{"compound": "Al2NP", "space_group": "No. 160", "method": "DFT-PBE", "remark": "doubtful: it includes the strain energy of another functional's geometry", "E_f [eV/atom]": -0.64}
{"compound": "SrCaSTe", "space_group": "No. 160", "method": "SevenNet-0 (machine-learned potential)", "E_f [eV/atom]": -1.89}